We ran ωB97M-V/SMD//B3LYP-D4 on Si(OH)3–OSi(OH)3 + H2O (aqueous Si–O cleavage, SiO2 cluster model) (neat H₂O, associative path, 2 added explicit H₂O) (remark: this method missed its lab check) and found that its ΔG of the reactant complex vs. separated reactants (25 °C) is 0.8 kJ/mol, its ΔG for forming the first intermediate, an adduct, from the separate reactants at 25 °C is 56.7 kJ/mol, its Gibbs energy ΔG of the 2nd intermediate (addition complex) relative to the infinitely separated reactants at 25 °C is 88.4 kJ/mol, its Gibbs energy ΔG at 25 °C of transition state 3 (silicon–oxygen bond cleavage accompanied by hydrogen transfer) referenced to infinitely separated reactants is 88.5 kJ/mol and its product-complex free energy at 25 °C, referenced to the free reactants is 20.4 kJ/mol.
When Si–O bond cleavage in the silicon oxynitride cluster model Si(NH2)(OH)2-OSiH3 by HF in aqueous solution (associative pathway, 3 additional explicit waters, etchant concentration 1 mol/L) is calculated with PBE0-D3(BJ)/SMD//B3LYP-D4 (remark: this method missed its lab check), the ΔG of the reactant complex vs. separated reactants (25 °C) is -2.6 kJ/mol, the free energy of the Si–F bond-forming transition state TS1 relative to the isolated reactants at 25 °C is 14.9 kJ/mol, the ΔG for forming the first intermediate, an adduct, from the separate reactants at 25 °C is -39.9 kJ/mol, the Gibbs free energy of TS2 (Si–O bond formation) relative to the separated reactants at 25 °C is 10.3 kJ/mol, the Gibbs energy ΔG of the 2nd intermediate (addition complex) relative to the infinitely separated reactants at 25 °C is 4.8 kJ/mol and the relative free energy of TS3 (3 H transfers, 25 °C, isolated reactants = 0) is 33.9 kJ/mol.
We ran ωB97M-V/SMD//B3LYP-D4 on the aqueous cleavage of the Si-Cl bond of Si(OSiH3)3-Cl (a cluster model of SiO2 with leftover Cl) by OH⁻ (3 further explicit waters, etchant at 1 mol/L, direct path with no adduct) (remark: this method missed its lab check) and found that its ΔG of the reactant complex vs. separated reactants (25 °C) is 38.9 kJ/mol, its Gibbs energy of activation Δ‡G at 25 °C referenced to the separated reactants (Si–O bond making, Si–Cl bond breaking) is 44.4 kJ/mol and its product-complex free energy at 25 °C, referenced to the free reactants is -103.1 kJ/mol.
When the cleavage of the Si–N bond of the silicon nitride cluster model Si(OH)3-NHSiH3 by HCl in aqueous solution (microsolvated by 3 additional H2O, c(preassociated etchant) = 1 mol/L, associative path) is calculated with r2SCAN-D4/SMD//B3LYP-D4 (remark: this method missed its lab check), the ΔG of the reactant complex vs. separated reactants (25 °C) is -3.3 kJ/mol, the free energy of the Si–Cl bond-forming transition state TS1 relative to the isolated reactants at 25 °C is 38.1 kJ/mol, the free energy of the adduct intermediate relative to the isolated reactants at 25 °C is 30.4 kJ/mol, the ΔG of TS2 vs. separated reactants (Si–N cleavage, 25 °C) is 49.0 kJ/mol and the product-complex free energy at 25 °C, referenced to the free reactants is 8.3 kJ/mol.